First-principles data

Within HSE06, P replacing O (PO) (4-fold site) in CaO3Ti (space group Imma) (substitution level 1/24) is found to have a calculated maximum gap around the Fermi energy of 1.562 eV, a calculated electronic gap between occupied and empty levels of 1.562 eV, a total spin magnetic moment of the cell of 1 μ_B and a maximum local spin moment of 0.432 μ_B. In the lab, CaO3Ti (Pnma) shows a band gap of 3.4 eV (n-type).
Ca8N4P (space group F-43m) was studied in PBEsol, where its Voigt-Reuss-Hill Poisson ratio ν_VRH equals 0.410, its longitudinal sound velocity vl (polycrystalline) equals 5.242 km/s, its isotropic aggregate VS equals 2.043 km/s and its elastic-constant Debye temperature TD equals 246.1 K.
Within PBEsol, a neutral Cl vacancy in CsAgSnCl6 (space group P312) (27-atom cell) is found to have a total spin magnetic moment of the cell of 1 μ_B and a maximum local spin moment of 0.227 μ_B.
Within r2SCAN, the (100) surface of Ba3IrO7 (space group P4/mbm) (7.8 Å film) is found to have a surface energy γ of 0.33 J m⁻².
Within LDA, As substituting for Se (next to 3 Cu and 1 Si) in Cu2SiSe3 (space group Imm2) (1 in 15) (remark: doubtful: it includes the strain energy of another functional's geometry) is found to have a substitutional energy of 1.01 eV.
SC16 AsGa(001) surface (space group Pa-3) (3.5 Å thick film) was studied in r2SCAN, where its ionization potential equals 5.71 eV. Measurements on AsGa (F-43m) find an ionisation energy of 5.4 eV ((001) face, c(2x8) reconstruction, corrected value, ultraviolet photoemission).
Within HSE06, BaPo2Sr (space group P4/mmm) is found to have an atomic volume of 43.3 Å³ per atom.
A neutral P-on-Cu antisite in LiYbCu2P2 (space group P-3m1) (24-atom cell, from the pure elements) was studied in HSE06 (remark: doubtful: it includes the strain energy of another functional's geometry), where its formation energy E_f equals 1.74 eV.
Within PBEsol, Ni replacing Cu (NiCu) in tetragonal CuO2Sr (substitution level 1/8) (remark: doubtful) is found to have a near-EF spin polarization of -18.57 % and a total spin magnetic moment of the cell of 0.935 μ_B.
Within PBEsol, Mg substituting for Si (site 1 of 2) in Pt2Si (space group P31m) (1 in 9) is found to have a N(E) within ~0.4 eV of EF of 0.298 states/eV per atom.
Within PET-OMat-S (machine-learned potential), Ag3Ba2GeIn3Li (space group P-4m2) (remark: doubtful: it relaxed to a cell whose proportions differ from the given one's by over 8%) is found to have an atomic volume of 27.1 Å³ per atom.
Within r2SCAN+D3(BJ), CGeSi2(110) surface (space group Fmm2) (13.0 Å thick film) is found to have a calculated band gap Eg of 0.37 eV.